Simulation summary

Q: What does a collision-limit estimate on CCSD(T)//PBE0-D3(BJ) give for the gas-phase reaction CoCp(CO)(NMe3) → CoCp(NMe3) + CO (remark: not checked against measurements; a ground state's spin is unsure)?
A: The maximum possible log10 k∞ at 200 °C, k∞ in s⁻¹ is 5.1, the maximum possible log10 k∞ at 300 °C, k∞ in s⁻¹ is 7.3 and the maximum possible log10 k∞ at 400 °C, k∞ in s⁻¹ is 8.8.

Q: What does a collision-limit estimate on PBE0-D3(BJ) give for the gas-phase reaction Ge(vinyl)Cl3 → GeCl3 + vinyl (remark: not checked against measurements)?
A: The maximum possible log10 k∞ at 200 °C, k∞ in s⁻¹ is -18.4, the maximum possible log10 k∞ at 300 °C, k∞ in s⁻¹ is -11.9 and the maximum possible log10 k∞ at 400 °C, k∞ in s⁻¹ is -7.3.

Task: estimate the a collision-limit estimate on ωB97M-V//PBE0-D3(BJ) result for the gas-phase reaction HfH4 → HfH3 + H (remark: not checked against measurements).
Answer: maximum possible log10 k∞ at 200 °C, k∞ in s⁻¹ -19.6, maximum possible log10 k∞ at 300 °C, k∞ in s⁻¹ -13.2 and maximum possible log10 k∞ at 400 °C, k∞ in s⁻¹ -8.7

Task: estimate the a collision-limit estimate on r²SCAN-D4//PBE0-D3(BJ) result for the gas-phase reaction SiCl3(Me-amd) → SiCl3 + Me-amd (Me-amd: N,N'-dimethylacetamidinato) (remark: not checked against measurements).
Answer: maximum possible log10 k∞ at 200 °C, k∞ in s⁻¹ -22.3, maximum possible log10 k∞ at 300 °C, k∞ in s⁻¹ -14.9 and maximum possible log10 k∞ at 400 °C, k∞ in s⁻¹ -9.6

Task: estimate the a collision-limit estimate on CCSD(T)//PBE0-D3(BJ) result for the gas-phase reaction InBr3(SMe2) → InBr3 + Me2S (remark: not checked against measurements).
Answer: maximum possible log10 k∞ at 200 °C, k∞ in s⁻¹ 6.5, maximum possible log10 k∞ at 300 °C, k∞ in s⁻¹ 8.5 and maximum possible log10 k∞ at 400 °C, k∞ in s⁻¹ 9.9

Task: estimate the a collision-limit estimate on PBE0-D3(BJ) result for the gas-phase reaction MoF4Cl → MoF4 + Cl (remark: not checked against measurements).
Answer: maximum possible log10 k∞ at 200 °C, k∞ in s⁻¹ -11.9, maximum possible log10 k∞ at 300 °C, k∞ in s⁻¹ -6.9 and maximum possible log10 k∞ at 400 °C, k∞ in s⁻¹ -3.4

Task: estimate the a collision-limit estimate on ωB97M-V//PBE0-D3(BJ) result for the gas-phase reaction As(CF3)3 → As(CF3)2 + CF3 (remark: not checked against measurements).
Answer: maximum possible log10 k∞ at 200 °C, k∞ in s⁻¹ -8.3, maximum possible log10 k∞ at 300 °C, k∞ in s⁻¹ -3.4 and maximum possible log10 k∞ at 400 °C, k∞ in s⁻¹ 0.1

Q: What does a collision-limit estimate on PBE0-D3(BJ) give for the gas-phase reaction BCl2(SMe) → BCl2 + SMe (remark: not checked against measurements)?
A: The maximum possible log10 k∞ at 200 °C, k∞ in s⁻¹ is -28.0, the maximum possible log10 k∞ at 300 °C, k∞ in s⁻¹ is -19.9 and the maximum possible log10 k∞ at 400 °C, k∞ in s⁻¹ is -14.2.

Q: What does a collision-limit estimate on ωB97M(2)//PBE0-D3(BJ) give for the gas-phase reaction SiMe3(CH2Ph) → SiMe3 + CH2Ph (remark: not checked against measurements)?
A: The maximum possible log10 k∞ at 200 °C, k∞ in s⁻¹ is -18.4, the maximum possible log10 k∞ at 300 °C, k∞ in s⁻¹ is -11.7 and the maximum possible log10 k∞ at 400 °C, k∞ in s⁻¹ is -7.0.

Task: estimate the a collision-limit estimate on ωB97M-V//PBE0-D3(BJ) result for the gas-phase reaction ReF6 → ReF5 + F (remark: not checked against measurements; spin-orbit coupling is treated only roughly).
Answer: maximum possible log10 k∞ at 200 °C, k∞ in s⁻¹ -22.8, maximum possible log10 k∞ at 300 °C, k∞ in s⁻¹ -15.7 and maximum possible log10 k∞ at 400 °C, k∞ in s⁻¹ -10.8

Task: estimate the a collision-limit estimate on PBE0-D3(BJ) result for the gas-phase reaction MgCp2(OH2) → MgCp2 + H2O (remark: not checked against measurements; at the collision or kT/h limit).
Answer: maximum possible log10 k∞ at 200 °C, k∞ in s⁻¹ 13.0

Task: estimate the a collision-limit estimate on ωB97M(2)//PBE0-D3(BJ) result for the gas-phase reaction CrO2(NMe2)2 → CrO2(NMe2) + NMe2 (remark: not checked against measurements; far from the other functionals).
Answer: maximum possible log10 k∞ at 200 °C, k∞ in s⁻¹ -11.5, maximum possible log10 k∞ at 300 °C, k∞ in s⁻¹ -6.0 and maximum possible log10 k∞ at 400 °C, k∞ in s⁻¹ -2.1

Task: estimate the a collision-limit estimate on ωB97M-V//PBE0-D3(BJ) result for the gas-phase reaction HfF3Cl → HfF3 + Cl (remark: not checked against measurements).
Answer: maximum possible log10 k∞ at 200 °C, k∞ in s⁻¹ -39.9, maximum possible log10 k∞ at 300 °C, k∞ in s⁻¹ -30.0 and maximum possible log10 k∞ at 400 °C, k∞ in s⁻¹ -23.1

Q: What does a collision-limit estimate on r²SCAN-D4//PBE0-D3(BJ) give for the gas-phase reaction InCl(NH2)2 → In(NH2)2 + Cl (remark: not checked against measurements)?
A: The maximum possible log10 k∞ at 200 °C, k∞ in s⁻¹ is -25.8, the maximum possible log10 k∞ at 300 °C, k∞ in s⁻¹ is -18.4 and the maximum possible log10 k∞ at 400 °C, k∞ in s⁻¹ is -13.2.

Q: What does a collision-limit estimate on ωB97M-V//PBE0-D3(BJ) give for the gas-phase reaction WCp(CO)2(NO) → W(CO)2(NO) + Cp (remark: not checked against measurements)?
A: The maximum possible log10 k∞ at 200 °C, k∞ in s⁻¹ is -41.6, the maximum possible log10 k∞ at 300 °C, k∞ in s⁻¹ is -30.6 and the maximum possible log10 k∞ at 400 °C, k∞ in s⁻¹ is -23.0.

Task: estimate the a collision-limit estimate on ωB97M(2)//PBE0-D3(BJ) result for the gas-phase reaction SiMe3(NHSiMe3) → SiMe2(NHSiMe3) + Me (remark: not checked against measurements).
Answer: maximum possible log10 k∞ at 200 °C, k∞ in s⁻¹ -24.3, maximum possible log10 k∞ at 300 °C, k∞ in s⁻¹ -16.8 and maximum possible log10 k∞ at 400 °C, k∞ in s⁻¹ -11.5